{"compound": "UIr₃B₂", "space_group": "P6/mmm, #191", "system": "point defect Fe_Ir, substituted fraction x = 1/18", "method": "DFT (LDA)", "DOS near E_F (about ±0.4 eV) [states/eV per atom]": 1.191, "spin polarisation near the Fermi level [%]": 56.76, "net μ_spin per cell [μ_B]": 10.79, "max. atomic spin moment m_s [μ_B]": 1.768}
{"compound": "Y₆N₅F", "space_group": "C2/m, #12", "method": "DFT (PBEsol)", "DOS near E_F (about ±0.4 eV) [states/eV per atom]": 0.203, "Hill-averaged shear modulus G_H [GPa]": 108.6, "E_VRH [GPa]": 263.0, "Poisson's ratio (Voigt–Reuss–Hill average)": 0.211, "longitudinal wave velocity of the polycrystalline aggregate [km s⁻¹]": 7.027, "polycrystalline shear wave velocity [km s⁻¹]": 4.252}
{"compound": "Sr₃Mg₃In₈", "space_group": "Immm, #71", "system": "point defect Y_Sr (17-fold site), doped with 11.1% yttrium", "method": "mBEEF", "DOS near E_F (about ±0.4 eV) [states/eV per atom]": 0.365}
{"compound": "MgPt₅Ga", "space_group": "P4/mmm, #123", "system": "point defect In_Ga, substituted fraction x = 1/4", "method": "AM05", "DOS near E_F (about ±0.4 eV) [states/eV per atom]": 0.774}
{"compound": "Ba₆Mg₂In", "space_group": "Fmmm, #69", "system": "neutral point defect Va_Ba (next to 9 Ba, 2 In and 2 Mg), 27-atom simulation cell", "method": "r²SCAN+SOC", "DOS near E_F (about ±0.4 eV) [states/eV per atom]": 1.064}
{"compound": "Zr2V3Ir", "space_group": "R-3m", "system": "Mo substituting for V, 1 in 12", "method": "DFT (r2SCAN)", "remark": "doubtful: the average over energy may be far from the value at the Fermi level itself, and can even change the other way", "DOS near E_F (about ±0.4 eV) [states/eV per atom]": 0.761}
{"compound": "ordered FeGe₀.₅Si₀.₅", "space_group": "P4/mmm, #123", "system": "point defect Sb_Si, substituted fraction x = 1/8", "method": "TM", "remark": "doubtful: the average over energy may be far from the value at the Fermi level itself, and can even change the other way", "DOS near E_F (about ±0.4 eV) [states/eV per atom]": 0.650}
{"compound": "YScAu2Ge2", "space_group": "P3m1", "method": "hybrid DFT (HSE06)", "remark": "doubtful: the average over energy may be far from the value at the Fermi level itself, and can even change the other way", "DOS near E_F (about ±0.4 eV) [states/eV per atom]": 0.313}
{"compound": "TaW₃S₄Se₄", "space_group": "Pmm2, #25", "system": "point defect As_Se (next to 3 W), substituted fraction x = 1/8", "method": "rev-vdW-DF2", "DOS near E_F (about ±0.4 eV) [states/eV per atom]": 0.459}
{"compound": "CeAgAs2", "space_group": "P4/nmm, tetragonal", "system": "neutral silver-on-cerium antisite defect, supercell of 32 atoms", "method": "DFT (r2SCAN)", "remark": "doubtful", "DOS near E_F (about ±0.4 eV) [states/eV per atom]": 0.801}
{"compound": "Cu₆ZnO₈", "space_group": "I4/mmm, #139", "method": "WC", "DOS near E_F (about ±0.4 eV) [states/eV per atom]": 0.465}
{"compound": "Mn₅B₂Ge", "space_group": "Fmmm, #69", "system": "point defect S_B, substituted fraction x = 1/8", "method": "hybrid DFT (HSE06)", "remark": "doubtful: it relaxed to a cell whose proportions differ from the given one's by over 8%", "DOS near E_F (about ±0.4 eV) [states/eV per atom]": 0.320, "spin polarisation near the Fermi level [%]": -20.29, "net μ_spin per cell [μ_B]": 79.55, "max. atomic spin moment m_s [μ_B]": 4.129}
{"compound": "Sc₂AgAl₂", "space_group": "P4/mbm, #127", "method": "DFT (r2SCAN)", "DOS near E_F (about ±0.4 eV) [states/eV per atom]": 0.658}
{"compound": "Cs₂PdCuCl₆", "space_group": "I4/mmm, #139", "system": "neutral point defect Csᵢ, 30-atom simulation cell", "method": "r²SCAN+SOC", "DOS near E_F (about ±0.4 eV) [states/eV per atom]": 0.201}
{"compound": "La₂Pd₃ZnGe₄", "space_group": "C222, #21", "system": "point defect Cu_Ge (site 2 of 3), substituted fraction x = 1/12", "method": "optB88-vdW", "DOS near E_F (about ±0.4 eV) [states/eV per atom]": 0.427}
{"compound": "La₃GaO", "space_group": "C2/m, #12", "method": "BEEF-vdW", "DOS near E_F (about ±0.4 eV) [states/eV per atom]": 0.980}
{"compound": "Sc₃ZrSn₂N₂", "space_group": "P3m1, #156", "system": "point defect Ti_Zr, substituted fraction x = 1/4", "method": "DFT (PBEsol)", "DOS near E_F (about ±0.4 eV) [states/eV per atom]": 0.397}
{"compound": "SrRuGe3", "space_group": "I4mm", "system": "Os substituting for Ru, 1 in 5", "method": "HISS", "DOS near E_F (about ±0.4 eV) [states/eV per atom]": 0.431}
{"compound": "Ag6Zn6Sn", "space_group": "C2/m", "method": "r²SCAN+SOC", "remark": "doubtful: the cell's symmetry or starting geometry may have kept it from a lower structure", "DOS near E_F (about ±0.4 eV) [states/eV per atom]": 0.251}
{"compound": "SrAu₄Zn₆", "space_group": "P6̄m2, #187", "system": "neutral point defect Zn_Au (8-fold site), 33-atom simulation cell", "method": "DFT (r2SCAN)", "DOS near E_F (about ±0.4 eV) [states/eV per atom]": 0.351}
{"compound": "Zr2PdNi3Al2", "space_group": "P3m1", "system": "Ga substituting for Al (next to 3 Ni and 3 Pd), 1 in 8", "method": "DFT (PBEsol)", "DOS near E_F (about ±0.4 eV) [states/eV per atom]": 0.616}
{"compound": "UNi₄In", "space_group": "F4̄3m, #216", "system": "point defect Cd_In, substituted fraction x = 1/4", "method": "LDA+SOC", "remark": "doubtful", "DOS near E_F (about ±0.4 eV) [states/eV per atom]": 1.416, "net μ_spin per cell [μ_B]": 0.070}
{"compound": "Hf2TaPt9", "space_group": "P4/mmm", "system": "Mo substituting for Hf, 1 in 4", "method": "DFT (r2SCAN)", "DOS near E_F (about ±0.4 eV) [states/eV per atom]": 0.380, "spin polarisation near the Fermi level [%]": 33.21, "net μ_spin per cell [μ_B]": 3.882, "max. atomic spin moment m_s [μ_B]": 2.511}
{"compound": "Co₁₂HfTiSi₈", "space_group": "P6̄m2, #187", "method": "AM05", "DOS near E_F (about ±0.4 eV) [states/eV per atom]": 0.676}